Calculated properties

When MoV2Si (space group Ama2, #40) is calculated with PBEsol+DMFT, the maximum long-time d-shell magnetic moment in the paramagnetic phase is 0.167 Bohr magnetons, the largest unscreened (instantaneous) d-shell local moment is 1.855 Bohr magnetons and the effective mass enhancement is 1.219. We ran PBEsol+DMFT on ordered Ni2Sn0.5Si0.5O4 (space group F-43m, #216) (at 2 GPa) and found that its maximum long-time d-shell magnetic moment in the paramagnetic phase is 1.875 Bohr magnetons and its largest unscreened (instantaneous) d-shell local moment is 1.908 Bohr magnetons. We ran PBEsol+DMFT on In3Ni2 (space group P-3m1, #164) (-1% biaxial strain in the (11-20) plane) and found that its maximum long-time d-shell magnetic moment in the paramagnetic phase is 0.044 Bohr magnetons, its largest unscreened (instantaneous) d-shell local moment is 0.951 Bohr magnetons and its effective mass enhancement is 1.204. We ran PBEsol+DMFT on Ni2PdCo (space group R3m, #160) (+1.2% biaxial strain in the (0001) plane) and found that its maximum long-time d-shell magnetic moment in the paramagnetic phase is 1.284 Bohr magnetons, its largest unscreened (instantaneous) d-shell local moment is 1.787 Bohr magnetons and its effective mass enhancement is 2.789. When LuNi2P2 (space group P-3m1) is calculated with PBEsol+DMFT, the maximum long-time d-shell magnetic moment in the paramagnetic phase is 0.083 Bohr magnetons, the largest unscreened (instantaneous) d-shell local moment is 1.025 Bohr magnetons and the effective mass enhancement is 1.217. When Mo (+1.5% uniaxial strain along [001]) is calculated with PBEsol+DMFT, the maximum long-time d-shell magnetic moment in the paramagnetic phase is 0.093 Bohr magnetons, the largest unscreened (instantaneous) d-shell local moment is 1.750 Bohr magnetons and the effective mass enhancement is 1.106. When PtRhLu (space group Imma, #74) is calculated with PBEsol+DMFT, the maximum long-time d-shell magnetic moment in the paramagnetic phase is 0.080 Bohr magnetons, the largest unscreened (instantaneous) d-shell local moment is 1.231 Bohr magnetons and the effective mass enhancement is 1.073. When Ga3Pd2Sc3Si (space group P-62m, #189) (on the lattice of Sc3Pd2Al3Si) is calculated with PBEsol+DMFT, the maximum long-time d-shell magnetic moment in the paramagnetic phase is 0.004 Bohr magnetons, the largest unscreened (instantaneous) d-shell local moment is 0.758 Bohr magnetons and the effective mass enhancement is 1.003.